Computed values

| Compound | Case | Functional | Remark | Gibbs energy of the reactant complex relative to the separated reactants (25 °C) [kJ/mol] | Gibbs energy of the first transition state relative to the separated reactants (Si-F forms, 25 °C) [kJ/mol] | Gibbs energy of the first intermediate relative to the separated reactants (adduct, 25 °C) [kJ/mol] | Gibbs energy of the second intermediate relative to the separated reactants (adduct, 25 °C) [kJ/mol] | Gibbs energy of the third transition state relative to the separated reactants (Si-O forms, 25 °C) [kJ/mol] | Gibbs energy of the third intermediate relative to the separated reactants (adduct, 25 °C) [kJ/mol] |
|---|---|---|---|---|---|---|---|---|---|
| the aqueous cleavage of the Si-N bond of Si(NH2)2F-NHSiH3 (a cluster model of silicon nitride) by HF with H3PO4 | 3 further explicit waters, etchant at 1 mol/L, its parts already together, associative path | ωB97M-V/SMD//B3LYP-D4 | this method missed its lab check | 4.5 | 18.0 | -54.7 | -69.4 | -48.7 | -82.6 |